First-principles data

Task: estimate the rVV10 result for rhombohedral MnSbS3 (space group R-3).
Answer: atomic volume 21.2 Å^3/atom